crystal	space group	theory	formation energy from the elements [eV atom⁻¹]
I2O4Pb3Te	#38	r2SCAN meta-GGA	-1.19
Ta4Pt4AlIn3	P-43m	DFT (PBEsol)	-0.45